First-principles data

PBEsol gives Zn3Ga2Ge3N8 in P-4 an elastic modulus C13 of 144.2 GPa, an elastic modulus C33 of 251.7 GPa, an elastic modulus C44 of 138.3 GPa and a ν (Hill average) of 0.273.

LDA predicts that As substituting for Si in YAu2Si2 in I4/mmm (1 in 10) (remark: doubtful: it includes the strain energy of another functional's geometry) has a substitution energy E_sub of 0.66 eV.

HISS gives a (100)-oriented surface of SnNi2Pu2 in P4/mbm, #127 (3.5 Å film) (remark: not the ground state) a calculated bandgap of 0.00 eV.

LDA gives a sheet of 1T-NbTe2 in P-3m1, #164 (2 layers) a work function of 4.86 eV.

PBEsol predicts that a (010)-oriented surface of RhMg2Ca in Pnma, #62 (11.7 Å film) (remark: doubtful) has an electronic density of states near the Fermi level (within about 0.2 eV) of 0.475 states/eV per atom.

LDA gives a neutral vacant Os site (Va_Os) in filled skutterudite Os4BaSb12 (34-atom cell, from the pure elements) (remark: doubtful: it includes the strain energy of another functional's geometry) a ΔEf of 1.07 eV.

HSE06 gives CdLi2SiTeSe3 in Cm, #8 a polycrystalline shear modulus in the Voigt-Reuss-Hill approximation of 16.01 GPa, an E_Hill of 41.70 GPa, a formation energy referenced to the I-42m phases of Li2CdSiSe4 and Li2CdSiTe4 of 7.542 meV per atom, a ν (Hill average) of 0.303, a longitudinal wave speed cL in a polycrystal of 3.654 km/s and a S-wave velocity of the polycrystalline material of 1.944 km/s.

PBEsol gives a (110) film of SnAs (about 12 Å thick, with Ge for the outermost Sn) (remark: doubtful) an electronic density of states near the Fermi level (within about 0.2 eV) of 0.375 states/eV per atom.

PBEsol gives a (11-20) film of CaLa2Ir (about 8 Å thick (on the ordered crystal's own axes), with Y for the outermost Ca) (remark: doubtful) a magnetic moment of 0.18 μB/atom.

HSE06 gives the (010) surface of Y2Zr2O7 in C2/m (4.7 Å film) a VBM depth below vacuum of 6.11 eV.

HSE06 gives substitutional Ir on the Ru site (Ir_Ru) in Pd3RuSc4 in P4/mmm, #123 (1 in 4) a substitution energy E_sub of -0.87 eV.

r²SCAN gives a (0001)-oriented surface of InCu3 in P63/mmc, #194 (10.7 Å film) a surface energy per unit area of 1.15 J/m2.